compound & case & theory & remark & shortest Al–Ni bond length [Å] & longest Al–Ni bond [Å] & minimum bond distance r_min(Al–Al) [Å] & largest bond length d(Al–Al) [Å] & r(Al_surf–Cl_ads) [Å] \\
\hline
bare NiAl(110) & surface Al atom (bonded to 6 Ni and 4 Al, and to Cl of the adsorbate; 0.1 Å below the adsorbate-free surface's top heavy atom; one of 3 alike) beside reacted WCl6 (split into Cl4W (on Al and Ni) and 2 × Cl (on Al and Ni)), coverage 1.08 per nm² & r2SCAN+rVV10 & other products may be lower & 2.41 & 2.64 & 2.79 & 2.96 & 2.30 \\